{"compound": "CsTmZnTe3", "space_group": "No. 63", "system": "V_Zn", "method": "r²SCAN+rVV10 with HSE06 band edges", "remark": "further charges may be stable; 4f levels left out", "double acceptor level (−2/−1) above Ev [eV]": 0.67, "double acceptor level (−2/−1) below Ec [eV]": 1.42}
{"compound": "InAlP2", "space_group": "P-4m2", "system": "P vacancy", "method": "DD-RSH-CAM", "transition level (+1/+3) above Ev [eV]": 0.17, "transition level (+1/+3) below Ec [eV]": 2.21, "donor level (0/+1) above Ev [eV]": 1.58, "donor ionization energy (0/+1) [eV]": 0.80, "acceptor ionization energy (−1/0) [eV]": 1.90, "acceptor level (−1/0) below Ec [eV]": 0.48}
{"compound": "polar orthorhombic hafnium oxide", "space_group": "No. 29", "system": "La_Hf–Ta_Hf center", "method": "HSE", "remark": "some electrons of La_Hf–Ta_Hf(-4) may be the host's own; La_Hf–Ta_Hf(-4) may not be converged", "transition level (−4/−3) above Ev [eV]": 5.48, "transition level (−4/−3) below Ec [eV]": 0.60}
{"compound": "ZnGa2O4", "space_group": "Imma", "system": "F on O's site, site 8h at 0 0.01 0.24", "method": "HSE", "donor level (0/+1) above Ev [eV]": 3.34, "donor ionization energy (0/+1) [eV]": 0.03}
{"compound": "YAg2GaS4", "space_group": "No. 1", "system": "F_S, Wyck. 1a, frac. coords. 0.88 0.36 0.27", "method": "HSE", "transition level (−1/+1) above Ev [eV]": 1.39, "transition level (−1/+1) below Ec [eV]": 0.37}
{"compound": "HgCd2O3", "space_group": "No. 166", "system": "V_Hg", "method": "r²SCAN with HSE06 band edges", "remark": "further charges may be stable", "double donor level (+1/+2) above Ev [eV]": 0.34, "double donor level (+1/+2) below Ec [eV]": 0.97}
{"compound": "MgCdTeSe", "space_group": "No. 160", "system": "Al_Mg", "method": "HSE", "remark": "further charges may be stable", "donor level (0/+1) above Ev [eV]": 1.80, "donor ionization energy (0/+1) [eV]": 0.03}
{"compound": "Ba2GaNbO6", "space_group": "No. 225", "system": "Dy_Ba", "method": "HSE", "remark": "further charges may be stable; 4f levels left out", "donor level (0/+1) above Ev [eV]": 4.08, "donor ionization energy (0/+1) [eV]": 0.73}